transition-state theory on HSE06-D3(BJ)//r2SCAN+rVV10 predicts that bis(2,4-dimethylpentadienyl)ruthenium adsorbed on a full inhibitor layer of bis(dimethylamino)dimethylsilane (bound by SiMe2(NMe2)2 + H* → SiC4H12N* + C2H7N; 2.1 per nm²), less one molecule per cell, on amorphous SiO2 with 4.1 OH per nm² (1.45 nm² cell, gas at 10 Pa) (remark: not checked against measurements; one patch of a glass that a learned potential made; the reference layer relaxed to a lower form; the slab has a lower form; with estimated vibrations) has a log10 of the equilibrium fractional coverage by the intact molecule, ignoring reactions (250 °C) of -7.6.